Computed values

Formula & Space group & Case & Functional & E$_{CBM}$ − E$_{CBM}$(rutile TiO$_2$) at the HSE06 level [eV] & HSE06 hole injection barrier from rutile TiO$_2$ [eV] & Lower of the electron and hole barriers from rutile TiO$_2$ at the HSE06 level [eV] \\
\hline
2H-AlAuO$_2$ & P6$_3$/mmc & (10$\bar{1}$0) surface, against: TiO2 & band alignment (HSE06, as a correction to r2SCAN) & 1.20 & -2.80 & -2.80 \\